{"compound": "Ru(acac)3* → Ru(acac)2* + acac* on Ru(101̄5)", "system": "acac: acetylacetonate", "method": "optB88-vdW//rev-vdW-DF2", "remark": "the same calculation in rev-vdW-DF2 missed its lab check; the barrier may be too low, as DFT didn't follow the whole path; the barrier may be far too high, as the path may not begin at the reactant's lowest pose", "activation barrier from the adsorbed reactant [eV]": 0.75, "energy of the transition state relative to the gas-phase reactant [eV]": -4.88}
{"compound": "dissociation of adsorbed Si(CH₃)₃(N(CH₃)₂) into adsorbed Si(CH₃)₃ and adsorbed N(CH₃)₂ on W(110)", "method": "r2SCAN+rVV10//rev-vdW-DF2", "remark": "the same calculation in rev-vdW-DF2 missed its lab check; only an estimate, as no saddle converged", "activation barrier from the adsorbed reactant [eV]": 0.54, "energy of the transition state relative to the gas-phase reactant [eV]": -0.84}
{"compound": "surface reaction MoO₂(NH₂)Cl(ads) → MoO₂Cl(ads) + NH₂(ads) on Mo/N-terminated β-Mo₂N(001)", "method": "RPBE//rev-vdW-DF2", "activation barrier from the adsorbed reactant [eV]": 0.91}
{"compound": "the reaction AlH3(N(CH3)3)* → AlH3* + N(CH3)3* on Al/Rh-terminated RhAl(110)", "method": "r2SCAN+rVV10//rev-vdW-DF2", "remark": "the same calculation in rev-vdW-DF2 missed its lab check; it probably has a faster way to split", "activation barrier from the adsorbed reactant [eV]": 0.99, "energy of the transition state relative to the gas-phase reactant [eV]": -2.64}
{"compound": "reaction Sc(CH3NCH2)(N(CH3)2)2* → Sc(N(CH3)2)2* + CH3NCH2* on Al/Sc-terminated Al3Sc(111)", "method": "r2SCAN+rVV10//rev-vdW-DF2", "remark": "the same calculation in rev-vdW-DF2 missed its lab check", "activation barrier from the adsorbed reactant [eV]": 0.44}
{"compound": "reaction MoCp(CO)2(NO)* → Mo(cyclo[CCHCHCHCH])(CO)2(NO)* + H* on Mo(321)", "method": "r2SCAN+rVV10//rev-vdW-DF2", "remark": "the same calculation in rev-vdW-DF2 missed its lab check; it probably has a faster way to split", "activation barrier from the adsorbed reactant [eV]": 1.33, "energy of the transition state relative to the gas-phase reactant [eV]": -5.75}
{"compound": "CH₂CHCH₂O(ads) → CH₂CHCHO(ads) + H(ads) on the Rh(111) surface", "method": "r2SCAN+rVV10//rev-vdW-DF2", "remark": "the same calculation in rev-vdW-DF2 missed its lab check; the slab's lower magnetic state isn't used", "activation barrier from the adsorbed reactant [eV]": 0.21}
{"compound": "surface reaction SiH₂N(CH₃)₂_ads → N(CH₃)₂_ads + SiH₂_ads on tetragonal WSi₂(112), Si termination", "method": "rev-vdW-DF2", "remark": "this method missed its lab check", "activation barrier from the adsorbed reactant [eV]": 0.43}
{"compound": "bond cleavage in CH₃CHCH₂* yielding CH₂CHCH₂* and H* on the Co/Si-terminated (100) facet of CoSi decorated with Si adatoms at 15.4 nm⁻²", "system": "slab area 1.17 × 10⁻¹⁴ cm² per cell", "method": "optB88-vdW//rev-vdW-DF2", "remark": "the same calculation in rev-vdW-DF2 missed its lab check on clean surfaces' barriers; the surface itself rearranges; the barrier may be too high, as the path starts above the reactants' lowest state; the layer rearranges into a higher form than its reference, and a lower one may exist", "activation barrier from the adsorbed reactant [eV]": 1.75}
{"compound": "reaction Ir(C2H4)(acac)* → Ir(acac)* + C2H4* on Ir(111)", "system": "acac: acetylacetonate", "method": "r2SCAN+rVV10//rev-vdW-DF2", "remark": "the same calculation in rev-vdW-DF2 missed its lab check; the barrier may be too low, as DFT didn't follow the whole path", "activation barrier from the adsorbed reactant [eV]": 0.90}
{"compound": "reaction Rh(CH2CCH2)* → Rh* + CH2CCH2* on Si-terminated MnP-type RhSi(011) (axes b < a < c)", "method": "rev-vdW-DF2", "remark": "this method missed its lab check; a much lower path may exist", "activation barrier from the adsorbed reactant [eV]": 1.20}
{"compound": "Ta(NH₂)Br₂* dissociation to Ta(NH₂)Br* + Br* over ε-TaN(101̄1) with N termination", "method": "rev-vdW-DF2", "remark": "this method missed its lab check", "activation barrier from the adsorbed reactant [eV]": 0.04}
{"compound": "reaction SiN(CH3)2* → N(CH3)2* + Si* on Si/Ti-terminated C54-TiSi2(131) (axes a < b < c)", "method": "r2SCAN+rVV10//rev-vdW-DF2", "remark": "the same calculation in rev-vdW-DF2 missed its lab check", "activation barrier from the adsorbed reactant [eV]": 0.41}
{"compound": "N(CH₃)₂(ads) → CH₃NCH₂(ads) + H(ads) on Si-terminated CoSi₂(111)", "method": "optB88-vdW//rev-vdW-DF2", "remark": "the same calculation in rev-vdW-DF2 missed its lab check", "activation barrier from the adsorbed reactant [eV]": 1.19}
{"compound": "CH₃NC(CH₃)NCH(a) → CH₃NC(CH₃)N(a) + CH(a) at the Al-terminated RuAl(100) surface", "method": "optB88-vdW//rev-vdW-DF2", "remark": "the same calculation in rev-vdW-DF2 missed its lab check", "activation barrier from the adsorbed reactant [eV]": 0.97}
{"compound": "COOH dissociation into CO and OH on the Si-terminated (011) surface of PtSi (lattice axes b < a < c)", "method": "rev-vdW-DF2", "remark": "this method missed its lab check", "activation barrier from the adsorbed reactant [eV]": 0.62}
{"compound": "CH₃C(CH)(CH₃)N* → CH₃C(CH)CH₃* + N* on the Si-terminated (101̄1) surface of hexagonal MoSi₂", "method": "rev-vdW-DF2", "remark": "this method missed its lab check", "activation barrier from the adsorbed reactant [eV]": 0.90}
{"compound": "AlH(CH₃)I* -> AlH(CH₃)* + I* on γ-TiAl(110) with Al termination", "method": "RPBE//rev-vdW-DF2", "activation barrier from the adsorbed reactant [eV]": 0.07, "energy of the transition state relative to the gas-phase reactant [eV]": -1.17}
{"compound": "IrCl₂* → IrCl* + Cl* on Al/Ir-terminated IrAl(110)", "method": "RPBE//rev-vdW-DF2", "remark": "only an estimate, as no saddle converged", "activation barrier from the adsorbed reactant [eV]": 0.17}
{"compound": "dissociation step *CH₂C → *CH₂ + *C on the (111) facet of Pt", "method": "r2SCAN+rVV10//rev-vdW-DF2", "remark": "the same calculation in rev-vdW-DF2 missed its lab check", "activation barrier from the adsorbed reactant [eV]": 2.07}
{"compound": "the reaction AlH3(N(CH3)3)* → AlH2(N(CH3)3)* + H* on Al-terminated Al3Ta(110)", "method": "r2SCAN+rVV10//rev-vdW-DF2", "remark": "the same calculation in rev-vdW-DF2 missed its lab check; the saddle is mainly another motion than the bond's breaking; the top lies below the separated reactants or products", "activation barrier from the adsorbed reactant [eV]": 0.12, "energy of the transition state relative to the gas-phase reactant [eV]": -1.71}
{"compound": "the reaction BCl2* → BCl* + Cl* on Cu(111)", "method": "r2SCAN+rVV10//rev-vdW-DF2", "remark": "the same calculation in rev-vdW-DF2 missed its lab check", "activation barrier from the adsorbed reactant [eV]": 0.15}
{"compound": "the reaction Al(acac)(CH3)* → Al(CH3)* + acac* on Al/Co-terminated CoAl(110)", "system": "acac: acetylacetonate", "method": "rev-vdW-DF2", "remark": "this method missed its lab check; the program warned about an electronic state; the saddle has no imaginary mode on a rigid slab; DFT didn't follow the whole path", "activation barrier from the adsorbed reactant [eV]": 0.83}
{"compound": "SiCl₃N(CH₃)₂* → N(CH₃)₂* + SiCl₃* on Ru/Si-terminated RuSi(110) with the CsCl structure", "method": "r2SCAN+rVV10//rev-vdW-DF2", "remark": "the same calculation in rev-vdW-DF2 missed its lab check; only an estimate, as no saddle converged", "activation barrier from the adsorbed reactant [eV]": 1.27, "energy of the transition state relative to the gas-phase reactant [eV]": 0.37}
{"compound": "CH₂CHCH(ads) → CHCHCH(ads) + H(ads) on the Ni(111) surface", "method": "r2SCAN+rVV10//rev-vdW-DF2", "remark": "the same calculation in rev-vdW-DF2 missed its lab check", "activation barrier from the adsorbed reactant [eV]": 0.50}
{"compound": "reaction chd* → cyclo[CH2CHCHCHCHCH]* + H* on N/Ti-terminated TiN(100)", "system": "chd: 1,3-cyclohexadiene", "method": "r2SCAN+rVV10//rev-vdW-DF2", "remark": "the same calculation in rev-vdW-DF2 missed its lab check", "activation barrier from the adsorbed reactant [eV]": 1.03, "energy of the transition state relative to the gas-phase reactant [eV]": 0.05}
{"compound": "the reaction Al(C2H5)2(dmap)* → Al(C2H5)(dmap)* + C2H5* on Al-terminated θ-CuAl2(001)", "system": "dmap: 1-dimethylamino-2-propoxide", "method": "RPBE//rev-vdW-DF2", "remark": "the barrier may be far too high, as the path may not begin at the reactant's lowest pose", "activation barrier from the adsorbed reactant [eV]": 0.85, "energy of the transition state relative to the gas-phase reactant [eV]": 0.71}
{"compound": "OSiO(ads) → SiO(ads) + O(ads) on Al-terminated Al₃Ti(110)", "method": "optB88-vdW//rev-vdW-DF2", "remark": "the same calculation in rev-vdW-DF2 missed its lab check; the surface itself rearranges", "activation barrier from the adsorbed reactant [eV]": 0.33}
{"compound": "SiCl₂F(ads) → SiCl₂(ads) + F(ads) on Si-terminated TaSi₂(101̄2)", "method": "optB88-vdW//rev-vdW-DF2", "remark": "the same calculation in rev-vdW-DF2 missed its lab check; the saddle has no imaginary mode on a rigid slab", "activation barrier from the adsorbed reactant [eV]": 0.29}
{"compound": "CH₃CCH(ads) → CH₃CC(ads) + H(ads) on Si-terminated NiSi₂(111)", "method": "RPBE//rev-vdW-DF2", "activation barrier from the adsorbed reactant [eV]": 1.31, "energy of the transition state relative to the gas-phase reactant [eV]": 0.35}
{"compound": "scission of CH₃F* into CH₃* and F* on the (100) face of the δ phase of Ni₂Si terminated by Ni (axes b < a < c)", "method": "r2SCAN+rVV10//rev-vdW-DF2", "remark": "the same calculation in rev-vdW-DF2 missed its lab check", "activation barrier from the adsorbed reactant [eV]": 1.14, "energy of the transition state relative to the gas-phase reactant [eV]": 0.64}
{"compound": "dissociation step *Hf(NH₃)Cl₂ → *HfCl₂ + *NH₃ on the (100) facet of HfN terminated by both Hf and N", "method": "RPBE//rev-vdW-DF2", "remark": "the program warned about an electronic state", "activation barrier from the adsorbed reactant [eV]": 0.88}